Simulation summary

| crystal | system | method | remark | result |
|---|---|---|---|---|
| reaction Rh(hfac)(CO)2* → Rh(CO)2* + hfac* on Rh(211) precovered with 5.6 CH3 per nm² | 1.78 nm² cell, hfac: hexafluoroacetylacetonate | RPBE//rev-vdW-DF2 | a lower path may have been missed; only an estimate, as no saddle converged; DFT didn't follow the whole path; the reactant is unbound in this method, so this means little | activation barrier from the adsorbed reactant 0.80 eV |
| IrCl(CO)3(a) → IrCl(CO)2(a) + CO(a) on aluminum-precovered iridium (111) at 11.6 Al nm⁻² | 1.03 nm² surface supercell | rev-vdW-DF2 | this method missed its lab check on clean surfaces' barriers; the surface itself rearranges; an adsorbed state may be short-lived; it may split as it lands; the search may have missed a lower arrangement of the layer; the path may rise further; only an estimate, as no saddle converged; further bonds break past the saddle | activation barrier from the adsorbed reactant 2.06 eV |
| dissociation of adsorbed SiCl3CH3 into adsorbed CH3 and SiCl3 on the Si-terminated Mo5Si3(110) surface | - | r²SCAN+rVV10//rev-vdW-DF2 | the same calculation in rev-vdW-DF2 missed its lab check; a lower path, on which other bonds change too, may exist; only an estimate, as no saddle converged | activation barrier from the adsorbed reactant 1.48 eV; energy of the transition state relative to the gas-phase reactant 1.03 eV |
| reaction (Cp)* → CHCHCHCHCH* on Co/Si-terminated CoSi2(110) | - | rev-vdW-DF2 | this method missed its lab check | activation barrier from the adsorbed reactant 0.83 eV |
| reaction CHC* → CH* + C* on Ru/Si-terminated CsCl-type RuSi(110) precovered with 14.4 Si per nm² | 0.97 nm² surface supercell | optB88-vdW//rev-vdW-DF2 | the same calculation in rev-vdW-DF2 missed its lab check on clean surfaces' barriers; an adsorbed state may be short-lived; the surface itself rearranges | activation barrier from the adsorbed reactant 1.80 eV |
| H atom transfer from adsorbed CHNH2 to the Al-terminated Ni2Al3(10-11) surface, leaving CHNH* | - | rev-vdW-DF2 | this method missed its lab check | activation barrier from the adsorbed reactant 1.05 eV |
| CHCHCHCHCCH* → CHCHCH* + CHCCH* on Hf/N-terminated HfN(100) | - | r²SCAN+rVV10//rev-vdW-DF2 | the same calculation in rev-vdW-DF2 missed its lab check | activation barrier from the adsorbed reactant 1.28 eV |
| reaction Ru(Me-amd)2(CO)2* → Ru(CH3NC(CH3)NCH2)(Me-amd)(CO)2* + H* on Ru(0001) precovered with 5.7 CO per nm² | 1.59 nm² cell, Me-amd: N,N'-dimethylacetamidinate | rev-vdW-DF2 | this method missed its lab check on clean surfaces' barriers | activation barrier from the adsorbed reactant 0.53 eV; energy of the transition state relative to the gas-phase reactant -4.03 eV |
| splitting of surface-bound SiHCl3 into adsorbed SiCl3 and one hydrogen adatom on the silicon-terminated (110) face of Mo3Si precovered with 5.9 iodine atoms per square nanometer | 1.35 nm² surface supercell | rev-vdW-DF2 | this method missed its lab check on clean surfaces' barriers; the barrier may be too high, as the path starts above the reactants' lowest state; the layer rearranges into a higher form than its reference, and a lower one may exist | activation barrier from the adsorbed reactant 1.61 eV; energy of the transition state relative to the gas-phase reactant 1.31 eV |
| reaction Ti(N(CH3)2)3(Cp)* → Ti(CH3NCH2)(N(CH3)2)2(Cp)* + H* on Si-terminated C54-TiSi2(111) precovered with 2.8 (Cp) per nm² | 1.82 nm² surface supercell | RPBE//rev-vdW-DF2 | the reactant is unbound in this method, so this means little | activation barrier from the adsorbed reactant 1.70 eV |
| reaction Mo((CH3)3CN)(N(CH3)2)2* → Mo((CH3)3CN)(N(CH3)2)* + N(CH3)2* on Mo/N-terminated β-Mo2N(001) | - | rev-vdW-DF2 | this method missed its lab check; the program warned about an electronic state; only an estimate, as no saddle converged | activation barrier from the adsorbed reactant 0.44 eV |
| MoF5(a) → MoF4(a) + F(a) on Si-terminated t-MoSi2(112) predosed to a coverage of 5.6 I atoms/nm² | 1.24 nm² surface supercell | rev-vdW-DF2 | this method missed its lab check on clean surfaces' barriers; the surface itself rearranges; the layer rearranges into a higher form than its reference, and a lower one may exist; the search may have missed a lower arrangement of the layer; further bonds break past the saddle | activation barrier from the adsorbed reactant 0.51 eV; energy of the transition state relative to the gas-phase reactant -0.47 eV |
| reaction Ru(Me-amd)2* → Ru(Me-amd)* + Me-amd* on Al/Ru-terminated RuAl(110) | Me-amd: N,N'-dimethylacetamidinate | r²SCAN+rVV10//rev-vdW-DF2 | the same calculation in rev-vdW-DF2 missed its lab check; the barrier may be far too high, as the path may not begin at the reactant's lowest pose; the slab's lower magnetic state isn't used | activation barrier from the adsorbed reactant 1.93 eV |
| reaction Al(acac)I* → Al(acac)* + I* on Al-terminated NiAl(100) | acac: acetylacetonate | r²SCAN+rVV10//rev-vdW-DF2 | the same calculation in rev-vdW-DF2 missed its lab check; close to its periodic image, so may depend on the cell's size | activation barrier from the adsorbed reactant 0.54 eV |
| Mo(CH2CHCHCH2)3(a) → Mo(CH2CHCHCH2)2(a) + CH2CHCHCH2(a) on hydrogen-precovered molybdenum (110) at 11.4 H nm⁻² | 1.75 nm² surface supercell | RPBE//rev-vdW-DF2 | the barrier may be far too high, as the path may not begin at the reactant's lowest pose; the reactant is unbound in this method, so this means little | activation barrier from the adsorbed reactant 1.56 eV |
| reaction SiH3N(CH3)2* → N(CH3)2* + SiH3* on the Ni/Si termination of NiSi(111) precovered by iPr-amd at 1.3 per nm² | 1.54 nm² cell, iPr-amd: N,N'-diisopropylacetamidinate | rev-vdW-DF2 | this method missed its lab check on clean surfaces' barriers; an adsorbed state may be short-lived; only an estimate, as no saddle converged | activation barrier from the adsorbed reactant 0.19 eV |
| Al–F scission step Al(N(CH3)2)3F* → Al(N(CH3)2)3* + F* on the Al-terminated D023 ZrAl3(110) slab | - | r²SCAN+rVV10//rev-vdW-DF2 | the same calculation in rev-vdW-DF2 missed its lab check | activation barrier from the adsorbed reactant 0.58 eV |
| decomposition of surface-bound SiHCl3 to surface-bound SiHCl2 and Cl on Si-terminated IrSi(011) (b < a < c) bearing an F precoverage of 5.1 per nm² | 1.57 nm² surface supercell | rev-vdW-DF2 | this method missed its lab check on clean surfaces' barriers; the saddle has no imaginary mode on a rigid slab; the saddle is mainly another motion than the bond's breaking | activation barrier from the adsorbed reactant 0.94 eV; reverse activation barrier from the separately adsorbed products 1.57 eV; energy of the transition state relative to the gas-phase reactant 0.47 eV |
| reaction Cu(P(CH3)3)(acac)* → Cu(P(CH3)3)* + acac* on Al-terminated θ-CuAl2(001) precovered with 1.6 acac per nm² | 1.83 nm² cell, acac: acetylacetonate | RPBE//rev-vdW-DF2 | the surface itself rearranges; an adsorbed state may be short-lived; it may split as it lands; the layer rearranges into a higher form than its reference, and a lower one may exist; only an estimate, as no saddle converged | activation barrier from the adsorbed reactant 0.35 eV |
| the reaction Ni(CH2CHCH2)2* → Ni(CH2CHCH2)(CH2CCH2)* + H* on Si-terminated NiSi2(111) precovered with 5.2 CH2CHCH2 per nm² | 1.15 nm² cell | r²SCAN+rVV10//rev-vdW-DF2 | the same calculation in rev-vdW-DF2 missed its lab check on clean surfaces' barriers; the surface itself rearranges; it may split as it lands; the layer has a lower arrangement that the search missed; the search may have missed a lower arrangement of the layer | activation barrier from the adsorbed reactant 2.37 eV |
| surface reaction WO2Cl2(a) → WOCl2(a) + O(a) on the Si termination of tetragonal WSi2(112) in the presence of 12.1 preadsorbed O atoms per nm² | 1.24 nm² surface supercell | rev-vdW-DF2 | this method missed its lab check on clean surfaces' barriers; the surface itself rearranges; the layer rearranges into a higher form than its reference, and a lower one may exist; an adsorbed state may be short-lived; it may split as it lands; the barrier may be far too high, as the path may not begin at the reactant's lowest pose; may include a further rebuilding of the surface; only an estimate, as no saddle converged | activation barrier from the adsorbed reactant 0.33 eV |
| AlCl2* → AlCl* + Cl* on Al/Cu-terminated η2-CuAl(001) (axes b < c < a) | - | RPBE//rev-vdW-DF2 | - | activation barrier from the adsorbed reactant 0.23 eV |
| decomposition of adsorbed SiBr2 to adsorbed SiBr and adsorbed Br on silicon-terminated HfSi(210) (indexed with b < c < a) | - | rev-vdW-DF2 | this method missed its lab check | activation barrier from the adsorbed reactant 0.11 eV; energy of the transition state relative to the gas-phase reactant -2.79 eV |
| the reaction cyclo[CH(SiCl)CHCHCHCH]* → cyclo[CH(Si)CHCHCHCH]* + Cl* on Si/Ti-terminated Ti5Si3(0001) | - | RPBE//rev-vdW-DF2 | the program warned about an electronic state | activation barrier from the adsorbed reactant 0.02 eV |